formula  space group  theory  N(E) within ~0.4 eV of E_F [states/eV per atom]
zirconium titanium silicide (ZrTiSi2)  P21/m  revPBE  0.358